[PBE] TiCrSe₂ (space group P3̄m1), at the lattice parameters of TiMoSe₂: D(E) averaged from about 0.2 eV below to about 0.2 eV above EF = 0.884 states/eV per atom, Fermi-surface average of vF = 2.508 10⁵ m/s, spin polarization near the Fermi level = -10.60 %, maximum local spin moment = 2.947 μ_B
[PET-OMat-S (machine-learned potential)] Ta2NbN3 (space group P-6), -2.4% biaxial strain in the (0001) plane: strain energy per atom = 27.44 meV atom⁻¹, direction-averaged in-plane stress σip (positive for tension) = -16.16 GPa